With r²SCAN, we obtain for F migration by the interstitial mechanism in W2C [P-31m] (at the highest saddle for diffusion within the (001) plane, F next to 6 W and 3 C) (remark: rough, from a coarse k-mesh) a relaxation volume of 9.3 Å³. Calculations on a Be–Cl defect pair (Be_Ga–Cl_O) in beta-gallium sesquioxide (most stable geometry for each charge state) with HSE (remark: the spin is unsure; not checked against measurements) yield a relaxation volume (charge +2, Fermi level at the valence band top) of 3.1 Å³, a relaxation volume (charge +2, Fermi level at the conduction band bottom) of 18.0 Å³, a slope of the formation energy with tensile biaxial strain in the (001) plane (charge +2, Fermi level at the valence band top) of 87 meV/% and a slope of the formation energy with tensile strain under uniaxial stress along [100] (charge +2, Fermi level at the valence band top) of 85 meV/%. With HSE, we obtain for the Cu interstitial (Cu_i) in sinoite (disilicon dinitride oxide) (most stable configuration on the diffusion path) (remark: not checked against measurements) a relaxation volume (charge 0) of 5.8 Å³. Calculations on Lu on Hf's site next to Ti on Hf's site in monoclinic HfO2 [P21/c] (in its lowest form at each charge) with HSE (remark: not checked against measurements) yield a relaxation volume (charge 0) of 0.0 Å³. Calculations on Be on Ga's site next to interstitial Li in zinc-blende GaAs [F-43m] (in its lowest form at each charge) with HSE yield a relaxation volume (charge 0) of -6.4 Å³, a slope of the formation energy with tensile biaxial strain in the (001) plane (charge 0) of 33 meV/%, a slope of the formation energy with tensile strain under uniaxial stress along [110] (charge 0, minimum over orientations) of 13 meV/% and a slope of the formation energy with tensile strain under uniaxial stress along [110] (charge 0, maximum over orientations) of 19 meV/%. With r²SCAN, we obtain for the W interstitial (W_i) in wurtzite beryllium monoxide [P63mc] (most stable configuration on the diffusion path) (remark: a rival form or path lies close; not checked against measurements) a relaxation volume (charge +2, Fermi level at the valence band top) of 22.6 Å³ and a relaxation volume (charge +2, Fermi level at the conduction band bottom) of 38.4 Å³. With HSE, we obtain for a B–Ti defect pair (B_Mg–Ti_Mg) in magnesium monoxide (MgO) [Fm-3m] (most stable geometry for each charge state) (remark: an unsure charge correction; not checked against measurements) a relaxation volume (charge +3, Fermi level at the valence band top) of 6.7 Å³ and a relaxation volume (charge +3, Fermi level at the conduction band bottom) of 37.7 Å³. With r²SCAN, we obtain for Si on Al's site next to Zn on Al's site in wurtzite AlN [P63mc] (in its lowest form at each charge) (remark: not checked against measurements) a relaxation volume (charge +1, Fermi level at the valence band top) of -0.1 Å³, a relaxation volume (charge +1, Fermi level at the conduction band bottom) of 6.7 Å³, a slope of the formation energy with tensile biaxial strain in the (001) plane (charge +1, Fermi level at the valence band top) of 47 meV/%, a slope of the formation energy with tensile strain under uniaxial stress along [100] (charge +1, Fermi level at the valence band top, minimum over orientations) of 11 meV/% and a slope of the formation energy with tensile strain under uniaxial stress along [100] (charge +1, Fermi level at the valence band top, maximum over orientations) of 21 meV/%.